Calculated properties

Calculations on trigonal In₄NAsBi₂ (No. 156) with BEEF-vdW yield a near-Fermi-level density of states (DOS, window half-width ≈ 0.2 eV) of 0.326 states/eV per atom.
Calculations on cubic OsAc₂KSe₆ (No. 225) with LDA (remark: doubtful; without LO-TO splitting) yield an ω_max(Γ) of 332 cm⁻¹.
With rMS-RPBEl, we obtain for tetragonal Al₃Fe₂ (No. 139) (remark: doubtful) a near-Fermi-level density of states (DOS, window half-width ≈ 0.2 eV) of 0.837 states/eV per atom.
With PBEsol+SOC, we obtain for cubic Sn₂Cu (No. 225) (in the IrSn₂ lattice) (remark: doubtful) a near-Fermi-level density of states (DOS, window half-width ≈ 0.2 eV) of 0.468 states/eV per atom and an average Fermi velocity of 10.68 10⁵ m/s.
With PBEsol, we obtain for trigonal CdHgMgS₃ (No. 156) a conduction-band effective mass of 0.10 m0.
Calculations on orthorhombic MnRbCs₂O₄ (No. 44) (ferromagnetic alignment) with LDA+U yield a max. atomic spin moment ms of 1.827 μ_B.
With SOGGA11, we obtain for tetragonal PbFBr (No. 129) (remark: doubtful: it includes the strain energy of another functional's geometry) a relative energy E_rel (reference: Cmcm structure) of 118.1 meV per atom.
With SCAN, we obtain for trigonal AlInSbAs (No. 156) a computed lowest direct bandgap of 0.206 eV.
With PBEsol, we obtain for Si7Ge5 (Cm) a near-Fermi-level density of states (DOS, window half-width ≈ 0.4 eV) of 0.346 states/eV per atom.
Calculations on triclinic C₆H₄ClN₃ (No. 2) with B3PW91 yield a computed E_gap of 4.1 eV.
Calculations on rhombohedral AlMg₃ScO₆ (No. 160) with PBEsol yield a conduction-band effective mass of 0.43 m0.
Calculations on monoclinic Sr₄Li₄As₃P (No. 6) (under 3 GPa pressure) with PBEsol yield an atomic volume of 21 Å^3/atom.